{"formula": "AgAu₃C₄N₄S₄", "sg": "Pm", "xc": "DFT-LDA", "remark": "doubtful: it includes the strain energy of another functional's geometry", "energy of mixing from AgCNS and AuCNS in the Pnnm structure [meV/atom]": 4.025}